unsupported (101) nanosheet comprising 8 cationic layers of orthorhombic Pbcn-HfO₂, pristine surface, indexed using lattice parameters 4.9, 5.7 and 5.2 Å by r²SCAN on r²SCAN+rVV10 geometries (remark: not checked against measurements) -> surface energy (mean of both faces) 1.73 J/m^2, E − E(bulk monoclinic P21/c) 642.7 meV per cation, bulk energy difference ΔE, parent phase minus monoclinic (P21/c) phase 92.7 meV per cation, absolute difference in E_vac between the top and bottom surfaces 0.00 eV
freestanding (011)-oriented monoclinic ZrO₂ (P21/c) thin film with a thickness of 8 cation layers, unpassivated by r²SCAN+rVV10 (remark: not checked against measurements) -> surface energy (mean of both faces) 1.80 J/m^2, E − E(bulk monoclinic P21/c) 533.2 meV per cation, absolute difference in E_vac between the top and bottom surfaces 0.00 eV